DFT results

formula  symmetry  method  total (electronic + ionic) dielectric constant
CaSbO2Cl  P21/m  r2SCAN  12.4